crystal & space group & system & method & unit cell dimension a [Å] & lattice parameter b [Å] & cell parameter along the c axis [Å] & theoretical density [g/cm^3] & mean nearest-neighbour distance [Å] & In-site bond length averaged over the 3 nearest neighbours [Å] \\
\hline
InTaAs$_2$I$_2$ & Pm & pressure: 1 GPa & PBE+D3(BJ) & 6.065 & 3.816 & 6.841 & 7.335 & 2.701 & 2.692 \\